Simulation summary

Calculations on Ir3In5Be4S16 (space group P2_1/c) with r²SCANh yield a ΔEf of -0.85 eV atom⁻¹.

With DFT-r2SCAN, we obtain for Al2Co2FeTi (space group Imm2) (remark: the magnetic order is undecided) a net magnetization of 0.01 μ_B/atom.